At the PET-OMat-S (machine-learned potential) level, RuCaC (space group P4/nmm, #129) shows an elastic tensor component C44 of 11.37 GPa and a VRH Poisson's ratio of 0.264. According to PET-OMAD-S (machine-learned potential), Cs3Rb2AuSbP (space group R3m) has an elastic tensor component C44 of 5.71 GPa, a VRH Poisson's ratio of 0.294, an aggregate compressional wave velocity VP of 2.332 km s⁻¹, a transverse acoustic velocity vT in polycrystalline form of 1.259 km s⁻¹ and a θD from the mean sound velocity of 124.7 K. At the Stillinger-Weber (force field) level, Hg8SSe7 (space group P3m1) shows an elastic tensor component C44 of 17.51 GPa, a VRH Poisson's ratio of 0.338, an aggregate compressional wave velocity VP of 3.112 km s⁻¹, a transverse acoustic velocity vT in polycrystalline form of 1.539 km s⁻¹ and a θD from the mean sound velocity of 169.9 K. According to SG4, Hg₅CdS₂Te₄ (space group P3m1, #156) has an elastic tensor component C44 of 11.58 GPa, a VRH Poisson's ratio of 0.362, an aggregate compressional wave velocity VP of 2.888 km s⁻¹, a transverse acoustic velocity vT in polycrystalline form of 1.341 km s⁻¹ and a θD from the mean sound velocity of 142.7 K.